Relaxed structures from a DFT study of Hf(cyclo[C(CH2)CHCHCHCH])(CH3O)(MeCp)(CH3) adsorbed on Hf/N-terminated HfN(100)

They can include metastable forms and reference structures, such as a clean host or a free molecule. Learned potentials proposed many of the starting structures, and made any amorphous part.

A slab (C14H19Hf61N60O), relaxed in rev-vdW-DF2 with the first 60 atoms held:
155
Lattice="13.205 0 0 -6.2141 11.6514 0 0 0 25" pbc="T T F"
N 0.01 0 6
Hf 8.166 0.388 6
N 3.117 0.777 6
Hf 11.273 1.165 6
N 6.224 1.554 6
Hf 1.175 1.942 6
N 9.331 2.33 6
Hf 4.282 2.719 6
N -0.767 3.107 6
Hf 7.389 3.495 6
N 2.34 3.884 6
Hf 10.496 4.272 6
N 5.447 4.661 6
Hf 0.398 5.049 6
N 8.554 5.437 6
Hf 3.505 5.826 6
N -1.544 6.214 6
Hf 6.613 6.603 6
N 1.563 6.991 6
Hf -3.485 7.379 6
N 4.671 7.768 6
Hf -0.378 8.156 6
N 7.778 8.544 6
Hf 2.729 8.933 6
N -2.32 9.321 6
Hf 5.836 9.71 6
N 0.787 10.098 6
Hf -4.262 10.486 6
N 3.894 10.875 6
Hf -1.155 11.263 6
Hf 0.01 0 8.265
N 8.166 0.388 8.265
Hf 3.117 0.777 8.265
N 11.273 1.165 8.265
Hf 6.224 1.554 8.265
N 1.175 1.942 8.265
Hf 9.331 2.33 8.265
N 4.282 2.719 8.265
Hf -0.767 3.107 8.265
N 7.389 3.495 8.265
Hf 2.34 3.884 8.265
N 10.496 4.272 8.265
Hf 5.447 4.661 8.265
N 0.398 5.049 8.265
Hf 8.554 5.437 8.265
N 3.505 5.826 8.265
Hf -1.544 6.214 8.265
N 6.613 6.603 8.265
Hf 1.563 6.991 8.265
N -3.485 7.379 8.265
Hf 4.671 7.768 8.265
N -0.378 8.156 8.265
Hf 7.778 8.544 8.265
N 2.729 8.933 8.265
Hf -2.32 9.321 8.265
N 5.836 9.71 8.265
Hf 0.787 10.098 8.265
N -4.262 10.486 8.265
Hf 3.894 10.875 8.265
N -1.155 11.263 8.265
Hf 8.163 0.388 10.525
Hf 11.27 1.16 10.523
Hf 1.177 1.939 10.527
Hf 4.283 2.713 10.527
Hf 7.399 3.503 10.528
Hf 10.493 4.295 10.528
Hf 0.395 5.091 10.528
Hf 3.471 5.839 10.514
Hf 6.631 6.603 10.519
Hf -0.375 8.128 10.528
Hf 2.706 8.903 10.512
Hf 5.848 9.7 10.528
Hf -4.256 10.467 10.519
Hf -1.166 11.244 10.532
N 3.113 0.763 10.561
N 6.226 1.55 10.57
N 9.337 2.337 10.559
N -0.766 3.122 10.577
N 2.333 3.89 10.57
N 5.438 4.668 10.569
N 8.562 5.445 10.594
N -1.547 6.216 10.577
N 1.559 6.99 10.643
Hf -3.478 7.378 10.649
N 4.671 7.761 10.567
N 7.781 8.546 10.566
N -2.318 9.312 10.597
N 0.78 10.087 10.574
N 3.886 10.856 10.57
N -6.199 11.644 10.553
Hf 0.009 0.007 12.697
Hf 3.116 0.796 12.706
Hf 6.222 1.546 12.714
Hf 9.33 2.307 12.706
Hf -0.772 3.078 12.709
Hf 2.33 3.886 12.709
Hf 5.436 4.64 12.694
N 0.409 5.026 12.743
Hf 4.655 7.763 12.694
N -0.372 8.161 12.739
Hf 0.8 10.089 12.708
Hf 3.901 10.888 12.707
N 7.376 3.475 12.842
N 10.511 4.235 12.812
Hf 8.538 5.405 12.827
N 3.511 5.816 12.768
N 6.57 6.585 12.8
Hf 7.74 8.544 12.839
N 2.734 8.937 12.76
N 5.814 9.713 12.844
N -4.26 10.506 12.796
N -1.147 11.277 12.825
N 8.165 0.374 12.859
N 11.271 1.158 12.859
N 1.174 1.945 12.867
N 4.278 2.719 12.863
Hf -1.518 6.205 12.892
N -3.48 7.399 12.867
Hf -2.312 9.333 12.87
Hf 1.596 6.999 13.246
O 7.966 8.611 14.948
H -1.625 9.962 14.895
H 7.643 4.558 15.019
Hf -3.563 7.26 15.09
C -1.105 6.321 15.251
C 0.324 6.716 15.343
C 1.42 5.793 15.429
H 5.939 6.992 15.357
C 0.912 8.027 15.406
H 0.358 8.964 15.442
C -2.386 9.314 15.412
H 1.311 4.708 15.473
H -1.17 5.254 15.523
H -5.188 10.613 15.505
H 3.623 6.084 15.639
C 2.631 6.519 15.573
C 2.321 7.891 15.565
H 3.032 8.712 15.635
C 8.212 5.236 15.668
H 6.45 9.771 15.74
H 10.2 4.209 15.794
C 7.546 9.655 15.802
H -3.108 10.047 15.807
H -1.623 6.841 16.095
C 9.528 4.977 16.171
H -1.786 8.974 16.277
C 6.218 6.73 16.392
C 7.634 6.268 16.467
H 5.544 5.928 16.735
H 7.829 9.446 16.848
H 6.036 7.604 17.032
C 9.773 5.878 17.233
C 8.614 6.689 17.401
H -2.53 5.926 17.838
H 8.474 7.449 18.168

A slab (C14H19Hf61N60O), relaxed in rev-vdW-DF2 with the first 60 atoms held:
155
Lattice="13.205 0 0 -6.2141 11.6514 0 0 0 25" pbc="T T F"
N 0.01 0 6
Hf 8.166 0.388 6
N 3.117 0.777 6
Hf 11.273 1.165 6
N 6.224 1.554 6
Hf 1.175 1.942 6
N 9.331 2.33 6
Hf 4.282 2.719 6
N -0.767 3.107 6
Hf 7.389 3.495 6
N 2.34 3.884 6
Hf 10.496 4.272 6
N 5.447 4.661 6
Hf 0.398 5.049 6
N 8.554 5.437 6
Hf 3.505 5.826 6
N -1.544 6.214 6
Hf 6.613 6.603 6
N 1.563 6.991 6
Hf -3.485 7.379 6
N 4.671 7.768 6
Hf -0.378 8.156 6
N 7.778 8.544 6
Hf 2.729 8.933 6
N -2.32 9.321 6
Hf 5.836 9.71 6
N 0.787 10.098 6
Hf -4.262 10.486 6
N 3.894 10.875 6
Hf -1.155 11.263 6
Hf 0.01 0 8.265
N 8.166 0.388 8.265
Hf 3.117 0.777 8.265
N 11.273 1.165 8.265
Hf 6.224 1.554 8.265
N 1.175 1.942 8.265
Hf 9.331 2.33 8.265
N 4.282 2.719 8.265
Hf -0.767 3.107 8.265
N 7.389 3.495 8.265
Hf 2.34 3.884 8.265
N 10.496 4.272 8.265
Hf 5.447 4.661 8.265
N 0.398 5.049 8.265
Hf 8.554 5.437 8.265
N 3.505 5.826 8.265
Hf -1.544 6.214 8.265
N 6.613 6.603 8.265
Hf 1.563 6.991 8.265
N -3.485 7.379 8.265
Hf 4.671 7.768 8.265
N -0.378 8.156 8.265
Hf 7.778 8.544 8.265
N 2.729 8.933 8.265
Hf -2.32 9.321 8.265
N 5.836 9.71 8.265
Hf 0.787 10.098 8.265
N -4.262 10.486 8.265
Hf 3.894 10.875 8.265
N -1.155 11.263 8.265
Hf 8.169 0.382 10.529
Hf 11.288 1.156 10.529
Hf 1.181 1.924 10.517
Hf 4.287 2.719 10.529
Hf 7.386 3.51 10.516
Hf 10.491 4.276 10.526
Hf 0.396 5.053 10.525
Hf 3.529 5.84 10.515
Hf -3.504 7.38 10.533
Hf -0.381 8.162 10.53
Hf 2.744 8.928 10.529
Hf 5.852 9.693 10.536
Hf -4.273 10.477 10.499
Hf -1.167 11.265 10.523
N 3.116 0.775 10.585
N 6.225 1.554 10.565
N 9.333 2.329 10.559
N -0.761 3.104 10.57
N 2.344 3.885 10.565
N 5.442 4.661 10.562
N 8.548 5.442 10.597
N -1.551 6.221 10.575
Hf 6.616 6.604 10.645
N 1.574 6.992 10.566
N 4.678 7.773 10.602
N 7.779 8.547 10.572
N -2.329 9.321 10.589
N 0.787 10.097 10.571
N 3.908 10.866 10.574
N -6.199 11.642 10.593
Hf 6.238 1.538 12.706
Hf 9.341 2.303 12.694
Hf -0.768 3.105 12.71
Hf 2.327 3.891 12.694
Hf -1.526 6.224 12.718
Hf 1.549 6.994 12.702
Hf 0.784 10.095 12.716
N -4.257 10.499 12.656
Hf 3.896 10.886 12.714
Hf 3.116 0.775 12.814
N 1.173 1.966 12.772
N 4.27 2.703 12.832
N 7.402 3.448 12.793
Hf 5.445 4.632 12.825
Hf 8.585 5.394 12.818
N 3.482 5.829 12.781
N -3.446 7.382 12.811
N 2.72 8.942 12.826
Hf -2.329 9.344 12.762
N 5.842 9.72 12.822
N -1.147 11.267 12.824
Hf -6.175 11.643 12.819
N 8.171 0.381 12.864
N 11.29 1.157 12.872
N 10.514 4.26 12.85
N 0.403 5.049 12.861
N 6.599 6.603 12.879
Hf 4.67 7.777 12.88
N -0.382 8.162 12.871
Hf 7.801 8.525 12.884
O 5.272 4.92 14.926
H 3.793 7.828 14.958
Hf 6.779 6.428 15.114
H 9.244 4.093 15.154
H 6.409 2.759 15.304
C 8.006 8.672 15.274
C -5.459 11.294 15.309
C 2.999 0.193 15.383
C 1.696 0.723 15.384
C 4.823 7.795 15.409
C -4.708 10.068 15.363
C -3.339 10.406 15.396
H 1.438 1.775 15.495
H 3.304 5.296 15.473
H 3.907 0.756 15.611
H 3.836 3.577 15.562
H 8.854 8.065 15.6
H -2.52 9.7 15.58
H 6.684 11.383 15.566
C 4.146 4.625 15.729
H 5.059 8.845 15.653
C 8.61 4.693 15.813
H 7.194 8.532 16.032
H -3.333 6.509 16.107
C 6.824 2.88 16.323
C 8.978 5.949 16.373
H 4.575 7.305 16.371
H 7.569 2.083 16.476
C 7.45 4.227 16.494
H 4.38 4.755 16.799
H 6.006 2.718 17.039
C 8.013 6.3 17.347
C 7.064 5.241 17.412
H 8.017 7.198 17.96
H 6.229 5.182 18.108
